DFT results

3C-SiC (F-43m, cubic), point defect Mg_C, charge +1, 1 unpaired electron, Mg relaxed off the site, like an interstitial beside a vacancy, no free-carrier scattering, 1e20 defects/cm³ / r2SCAN + T-matrix and Boltzmann transport (remark: this method missed its lab check on dopants that give free carriers; leaves out scattering by the defect's spin or reorientation; rough, as its electronic state depends on the k-points) / mean phonon-defect scattering rate at 2 THz (mass perturbation only) 0.013 ns⁻¹ / mean phonon-defect scattering rate at 3 THz (mass perturbation only) 0.070 ns⁻¹ / mean phonon-defect scattering rate at 4 THz (mass perturbation only) 0.25 ns⁻¹ / mean phonon-defect scattering rate at 6 THz (mass perturbation only) 1.7 ns⁻¹ / mean phonon-defect scattering rate at 8 THz (mass perturbation only) 8.9 ns⁻¹ / mean phonon-defect scattering rate at 12 THz (mass perturbation only) 7.6 ns⁻¹